Computed values

With r2SCAN+rVV10, we obtain for Zn8Cs3Sb4As4 (P4/mmm, tetragonal) a volume of 28 Å³ per atom.
With r2SCAN, we obtain for intermetallic U2Hf3Ga3 (P6_3/mcm, hexagonal) a volume of 21 Å³ per atom.
With r2SCAN+rVV10, we obtain for He2NiO2 (R-3m, rhombohedral) a volume of 12 Å³ per atom.
With r2SCAN+rVV10, we obtain for rubidium scandium fluoride (RbScF4) (Cmc2_1, orthorhombic) a volume of 17 Å³ per atom.
With PBE, we obtain for tungsten dioxydichloride (Fmm2, orthorhombic) a volume of 24 Å³ per atom.
With r2SCAN, we obtain for intermetallic Mn2RhAu2 (I4/mmm, tetragonal) a volume of 16 Å³ per atom.
Calculations on sodium lithium tin selenide (NaLiSnSe2) (Pmn2_1, orthorhombic) with HSEsol yield a volume of 23 Å³ per atom.
With r2SCAN+rVV10, we obtain for KHPOF5 (P2_1, monoclinic) a volume of 15 Å³ per atom.
With r2SCAN, we obtain for spinel CrInFeS4 a volume of 20 Å³ per atom.
Calculations on HfSeS2 (P2_1/m, monoclinic) with HSE06+D3 yield a volume of 21 Å³ per atom.
With r2SCAN, we obtain for SnRu3GeS2 (R-3m, rhombohedral) a volume of 17 Å³ per atom.
With r2SCAN+rVV10, we obtain for Mn2PoTe (P-6m2, hexagonal) a volume of 25 Å³ per atom.
Calculations on C3N3Cl7 (Cm, monoclinic) with r2SCAN+D4 yield a volume of 20 Å³ per atom.
With r2SCAN, we obtain for vanadium beryllium phosphide (V2BeP) (Amm2, orthorhombic) (spin-unpolarized) a volume of 11 Å³ per atom.
Calculations on Ir2TeI4 (P-1) with r2SCAN+D3 yield a volume of 31 Å³ per atom.
Calculations on SnPbTeSe (R3m, rhombohedral) with r2SCAN+rVV10 yield a volume of 30 Å³ per atom.